{"compound": "VSn₂S₃Te₂Se", "space_group": "Cm, no. 8", "system": "on the lattice of TaSn2S3Te2Se", "method": "r²SCAN+rVV10", "spin polarization P close to the Fermi level [%]": 36.01, "maximum site-projected spin moment [Bohr magnetons]": 1.419}
{"compound": "FeIn₄", "space_group": "Im-3m, no. 229", "method": "r2SCAN", "spin polarization P close to the Fermi level [%]": 13.63, "elastic tensor component C11 [GPa]": 120.2, "elastic tensor component C12 [GPa]": 27.24, "maximum site-projected spin moment [Bohr magnetons]": 2.485}
{"compound": "TiFe₆Ge₄Si₂", "space_group": "P6/mmm, no. 191", "system": "+1.5% uniaxial strain along [1-100]", "method": "HSEsol", "spin polarization P close to the Fermi level [%]": 4.46}
{"compound": "TiWMoCo", "space_group": "Imm2", "method": "HSE06", "spin polarization P close to the Fermi level [%]": 28.20, "maximum site-projected spin moment [Bohr magnetons]": 1.938}
{"compound": "LaCo₂Ga", "space_group": "P6₃/mmc, no. 194", "method": "PBEsol", "spin polarization P close to the Fermi level [%]": -30.41, "maximum site-projected spin moment [Bohr magnetons]": 0.450}
{"compound": "NaMoF₆", "space_group": "Fm-3m, no. 225", "method": "BLYP", "spin polarization P close to the Fermi level [%]": 100, "maximum site-projected spin moment [Bohr magnetons]": 0.774}
{"compound": "Y₂Co₆Al₃B", "space_group": "P-6m2, no. 187", "method": "MVS", "remark": "doubtful", "spin polarization P close to the Fermi level [%]": -53.00, "maximum site-projected spin moment [Bohr magnetons]": 0.856}
{"compound": "Cs3RbIr2Cl2Br10", "space_group": "Pmm2", "method": "r2SCAN", "remark": "doubtful: the average over energy may be far from the value at the Fermi level itself, and can even change the other way", "spin polarization P close to the Fermi level [%]": -52.40}
{"compound": "Mo3CrN4", "space_group": "R-3m", "method": "SCAN+rVV10", "spin polarization P close to the Fermi level [%]": 10.00}
{"compound": "MnCo₂Al", "space_group": "Fm-3m, no. 225", "system": "+1.6% biaxial strain in the (110) plane, other dimensions held", "method": "PBEsol", "remark": "doubtful", "spin polarization P close to the Fermi level [%]": 77.19}
{"compound": "CoCu₄In", "space_group": "F-43m, no. 216", "system": "+1.6% biaxial strain in the (001) plane", "method": "r2SCAN", "remark": "doubtful: the cells may be in different spin or electronic states, so their differences needn't come from the stated change", "spin polarization P close to the Fermi level [%]": -54.81, "maximum site-projected spin moment [Bohr magnetons]": 1.949, "ΔE vs. the undeformed cell [meV atom⁻¹]": -14.61, "average in-plane stress (tensile positive) [GPa]": 1.668}
{"compound": "CrCoGe", "space_group": "P-62m, no. 189", "method": "PBEsol", "remark": "doubtful", "spin polarization P close to the Fermi level [%]": 38.83}
{"compound": "CeAu₂Ga₂", "space_group": "I4/mmm, no. 139", "method": "LDA", "spin polarization P close to the Fermi level [%]": 65.95}
{"compound": "NaAu₃MnTe₄", "space_group": "P-43m, no. 215", "method": "HSE06", "spin polarization P close to the Fermi level [%]": 42.30, "maximum site-projected spin moment [Bohr magnetons]": 4.255}
{"compound": "SrVF₆", "space_group": "Fm-3m, no. 225", "system": "on the lattice of SrMoF6", "method": "r2SCAN", "spin polarization P close to the Fermi level [%]": 100, "maximum site-projected spin moment [Bohr magnetons]": 0.883}
{"compound": "CeBiTe", "space_group": "P4/nmm, no. 129", "method": "PBEsol", "spin polarization P close to the Fermi level [%]": 88.94, "maximum site-projected spin moment [Bohr magnetons]": 0.722}
{"compound": "SrMn₇O₁₂", "space_group": "Im-3, no. 204", "system": "-2% biaxial strain in the (001) plane", "method": "r2SCAN", "spin polarization P close to the Fermi level [%]": 99.87, "maximum site-projected spin moment [Bohr magnetons]": 3.877, "ΔE vs. the undeformed cell [meV atom⁻¹]": 9.359, "average in-plane stress (tensile positive) [GPa]": -7.133}
{"compound": "MnPd₃", "space_group": "P6₃/mmc, no. 194", "method": "TASK", "remark": "doubtful", "spin polarization P close to the Fermi level [%]": -49.44}
{"compound": "YHf2Co3", "space_group": "P4/mmm", "method": "PBEsol", "spin polarization P close to the Fermi level [%]": -8.33, "E_MCA/V (easy axis positive) [MJ/m³]": -0.335}
{"compound": "RbTiBr3", "space_group": "P63/mmc", "system": "-2.4% biaxial strain in the (11-20) plane, other dimensions held", "method": "r2SCAN", "remark": "doubtful", "spin polarization P close to the Fermi level [%]": 78.46}
{"compound": "TiAg₂Al", "space_group": "P4/mmm, no. 123", "method": "v2-sregTM", "remark": "doubtful", "spin polarization P close to the Fermi level [%]": 12.34}
{"compound": "TiNb₃S₄Se₄", "space_group": "P3m1, no. 156", "system": "at 3 GPa", "method": "r²SCAN+D3(BJ)", "spin polarization P close to the Fermi level [%]": -32.52}
{"compound": "Mn₂Pt", "space_group": "P-3m1, no. 164", "system": "at 20 GPa", "method": "PBEsol", "remark": "doubtful", "spin polarization P close to the Fermi level [%]": 35.79}
{"compound": "Y3TiN", "space_group": "Pm-3m", "method": "PBEsol", "spin polarization P close to the Fermi level [%]": 14.39}
{"compound": "Cu₆CoNi", "space_group": "P-6m2, no. 187", "method": "MGGAC", "remark": "doubtful", "spin polarization P close to the Fermi level [%]": -28.31}
{"compound": "Sc₁₀CoRu", "space_group": "P-1, no. 2", "method": "PBEsol", "spin polarization P close to the Fermi level [%]": 0.64, "maximum site-projected spin moment [Bohr magnetons]": 0.194}
{"compound": "Ba₃Fe₂GeO₉", "space_group": "P-3m1, no. 164", "method": "PBEsol", "spin polarization P close to the Fermi level [%]": -8.37, "Voigt–Reuss–Hill shear modulus [GPa]": 97.74, "Young's modulus (Voigt–Reuss–Hill average) [GPa]": 244.4, "elastic tensor component C11 [GPa]": 312.4, "elastic tensor component C12 [GPa]": 97.39, "elastic tensor component C13 [GPa]": 79.15}
{"compound": "NdPt2SiGe", "space_group": "I4mm", "system": "+3.6% shear strain between [001] and [100]", "method": "PBEsol", "spin polarization P close to the Fermi level [%]": 50.60, "maximum site-projected spin moment [Bohr magnetons]": 3.034, "ΔE vs. the undeformed cell [meV atom⁻¹]": 3.808, "tangential stress [GPa]": 2.125}
{"compound": "SrCo₃O₄", "space_group": "P4/mmm, no. 123", "method": "r2SCAN", "remark": "doubtful", "spin polarization P close to the Fermi level [%]": -66.75}
{"compound": "Fe₂Mo", "space_group": "P6₃/mmc, no. 194", "method": "LDA", "spin polarization P close to the Fermi level [%]": 8.62, "maximum site-projected spin moment [Bohr magnetons]": 0.905}
{"compound": "Hf₃FeIr₂", "space_group": "P4/mmm, no. 123", "system": "+2.4% biaxial strain in the (001) plane", "method": "SOGGA", "spin polarization P close to the Fermi level [%]": 20.26, "maximum site-projected spin moment [Bohr magnetons]": 0.855, "ΔE vs. the undeformed cell [meV atom⁻¹]": 14.68, "average in-plane stress (tensile positive) [GPa]": 7.303}
{"compound": "Hf₂VS₆", "space_group": "R-3, no. 148", "system": "at 3 GPa", "method": "rev-vdW-DF2", "spin polarization P close to the Fermi level [%]": 91.75, "maximum site-projected spin moment [Bohr magnetons]": 1.009}